Simulation summary

Calculations on the (11-1) surface of C10H17 (P-1) with r2SCAN+rVV10 yield a γ_surf of 0.10 J/m2.

With r2SCAN, we obtain for Bi8TiF6 (010) (P21/m) a γ_surf of 0.14 J/m2.

Calculations on the (01-12) surface plane of Zn2SiO4 (zinc orthosilicate) (R-3) with PBEsol yield a γ_surf of 1.21 J/m2.

Calculations on ThCr2Si2-type ScCo2Si2 (103) (spin-restricted) with PBEsol yield a γ_surf of 2.14 J/m2.

Calculations on the (001) surface of Cs2Au3 (Immm) with r2SCAN yield a γ_surf of 0.16 J/m2.

Calculations on RbAsCl6 (111) (F-43m) with r2SCAN+rVV10 (remark: may be polar) yield a γ_surf of 0.18 J/m2.

Calculations on Ga2OF4 (0001) (P-3c1) with r2SCAN yield a γ_surf of 0.67 J/m2.

Calculations on the (0001) surface of ScNb3O6 (P6322) with r2SCAN yield a γ_surf of 1.75 J/m2.

With r2SCAN+rVV10, we obtain for the (010) surface plane of SiO(SO3) (P21/c) a γ_surf of 0.13 J/m2.

Calculations on the (60-1) surface of SiP (C2/m) with r2SCAN yield a γ_surf of 0.82 J/m2.

With r2SCAN, we obtain for Zr4Pt2N (110) (Fd-3m) a γ_surf of 2.18 J/m2.

With r2SCAN+rVV10, we obtain for TlCdAsSe3 (101) (Pmn21) a γ_surf of 0.39 J/m2.